| Crystal | System | Method | Remark | Isotropic ¹⁷O hyperfine coupling [MHz] | Principal ¹⁷O hyperfine value (smallest in size) [MHz] | Principal ¹⁷O hyperfine value (middle in size) [MHz] | Principal ¹⁷O hyperfine value (largest in size) [MHz] |
|---|---|---|---|---|---|---|---|
| a-In–Ga–Zn–O with cation ratio In:Ga:Zn = 4:2:3 | O atom (neighbours Ga at 1.97 Å (which has 6 O), In at 2.10 Å (5 O), In at 2.11 Å (4 O); 3.18 Å from the defect) at an O vacancy with one H 3.1 Å away (charge 0; as H on metal; the missing O was bonded to 1 In, 1 Ga and 2 Zn; the metals nearest to the vacant site are Zn at 1.9 Å, In at 2.2 Å, In at 2.4 Å, Ga at 2.7 Å and Ga at 3.4 Å) | HSE06 on r2SCAN geometries | not checked against measurements; a learned potential made the glass; it may ionize in a larger cell; this form is never the stable one in HSE06 | -71.2 | -61.0 | -61.4 | -91.1 |
| Ga2O3 (amorphous) | O atom (neighbours Ga at 1.85 Å (which has 4 O), Ga at 1.88 Å (4 O), Ga at 1.98 Å (4 O); 5.57 Å from the defect) at an O vacancy (charge +1; the missing O was bonded to 3 Ga; nearest metals Ga at 1.9 Å, Ga at 2.2 Å, Ga at 3.1 Å, Ga at 3.1 Å and Ga at 3.2 Å) | r²SCAN | not checked against measurements; a learned potential made the glass; this form is never the stable one in HSE06 | -153 | -138 | -139 | -182 |
| amorphous In-Ga-Zn oxide (In:Ga:Zn = 2:1:1) | O atom (neighbours Zn at 1.98 Å (which has 5 O), In at 2.07 Å (6 O), In at 2.08 Å (4 O); 2.6 Å from the defect) at an O vacancy with one H 3.4 Å away (charge 0; as H on metal; the missing O was bonded to 3 In and 1 Zn; the metals nearest to the vacant site are Ga at 1.7 Å, In at 1.8 Å, In at 2.3 Å, Zn at 2.9 Å and In at 3.6 Å) | HSE06 on r2SCAN geometries | not checked against measurements; a learned potential made the glass; this form is never the stable one in HSE06 | -50.7 | -38.1 | -38.6 | -75.4 |
| amorphous In-Ga-Zn oxide (In:Ga:Zn = 1:3:2) | O atom (neighbours Ga at 1.88 Å (which has 4 O), Ga at 1.90 Å (3 O), Ga at 1.91 Å (4 O); 1.79 Å from the defect) at an O vacancy (charge +1; the missing O was bonded to 3 Ga; nearest metals Ga at 2.1 Å, Ga at 2.5 Å, Ga at 2.6 Å, Zn at 2.7 Å and Ga at 3.5 Å) | LAK on r2SCAN geometries | not checked against measurements; a learned potential made the glass; this form is never the stable one in HSE06 | -82.0 | -70.0 | -70.0 | -104 |
| amorphous indium-gallium oxide (1:5 In:Ga) | O atom (neighbours Ga at 1.87 Å (which has 5 O), Ga at 1.89 Å (4 O), In at 2.26 Å (6 O); 4.05 Å from the defect) at an O vacancy holding one H (charge 0; as H on metal; the missing O was bonded to 1 In and 2 Ga; nearest metals Ga at 1.9 Å, In at 2.2 Å, Ga at 2.3 Å, Ga at 3.1 Å and Ga at 3.5 Å) | r²SCAN | not checked against measurements; a learned potential made the glass; this form is never the stable one in HSE06 | -52.7 | -43.1 | -43.3 | -71.6 |
| amorphous indium-zinc oxide (1:5 In:Zn) | O atom (neighbours Zn at 1.97 Å (which has 3 O), Zn at 1.97 Å (4 O), In at 2.21 Å (6 O), Zn at 2.23 Å (5 O); 3.24 Å from the defect) at an O vacancy with one H 2.1 Å away (charge 0; as H on metal; the missing O was bonded to 4 Zn; the metals nearest to the vacant site are Zn at 1.9 Å, Zn at 2.0 Å, Zn at 2.1 Å, Zn at 2.4 Å and Zn at 2.7 Å) | r²SCAN | not checked against measurements; a learned potential made the glass; it may ionize in a larger cell; this form is never the stable one in HSE06 | -35.2 | -29.4 | -29.5 | -46.7 |
| InGaZnO4 (amorphous) | O atom (neighbours Ga at 1.88 Å (which has 3 O), Zn at 1.97 Å (4 O), Zn at 2.03 Å (5 O), In at 2.20 Å (5 O); 3.29 Å from the defect) at an O vacancy holding one H (charge 0; as H on metal; the missing O was bonded to 1 In, 1 Ga and 2 Zn; nearest metals Zn at 2.0 Å, Zn at 2.0 Å, Ga at 2.5 Å, In at 2.6 Å and Ga at 3.3 Å) | r²SCAN | not checked against measurements; a learned potential made the glass; this form is never the stable one in HSE06 | -55.8 | -45.8 | -46.0 | -75.7 |
| amorphous indium-zinc oxide (1:2 In:Zn) | O atom (neighbours Zn at 1.91 Å (which has 4 O), Zn at 2.00 Å (4 O), In at 2.15 Å (5 O), In at 2.27 Å (4 O); 2.49 Å from the defect) at an O vacancy with one H 3.9 Å away (charge 0; as H on metal; the missing O was bonded to 1 In and 3 Zn; the metals nearest to the vacant site are In at 1.9 Å, Zn at 1.9 Å, In at 2.4 Å, In at 2.6 Å and Zn at 3.2 Å) | LAK on r2SCAN geometries | not checked against measurements; a learned potential made the glass; it may ionize in a larger cell; this form is never the stable one in HSE06 | -66.1 | -53.0 | -53.6 | -91.7 |
| amorphous In-Ga oxide (In:Ga = 1:1) | O atom (neighbours Ga at 1.82 Å (which has 4 O), Ga at 1.87 Å (4 O), In at 2.14 Å (5 O); 2.8 Å from the defect) at an O vacancy (charge +1; the missing O was bonded to 1 In and 2 Ga; nearest metals Ga at 1.6 Å, In at 2.1 Å, Ga at 2.8 Å, In at 3.4 Å and Ga at 3.5 Å) | LAK on r2SCAN geometries | not checked against measurements; a learned potential made the glass | -47.5 | -40.5 | -40.6 | -61.4 |